{"compound": "cubic InP", "space_group": "F-43m", "system": "PKA on the In sublattice, 4-fold coordinated by P, 144 atoms in the cell, 0 K, knock-on direction ≈3° from [-1-1-1] and 68° from an outward bond vector, P atom 4.4 Å ahead and 2.2 Å off that line, one run with recoil energy 10.9 eV", "method": "r²SCAN molecular dynamics", "number of vacant In sites left": 1, "number of vacant P sites left": 0.00, "number of atoms left out of place (interstitial, shifted or on another element's site)": 1, "number of atoms that took a like atom's site": 0.00, "final distance of the struck atom from its site [Å]": 5.0}